LuScV2O8 in I-4, tetragonal by hybrid DFT (HSE06) → mixing energy relative to ScVO4 and LuVO4 in the I41/a structure 7.354 meV per atom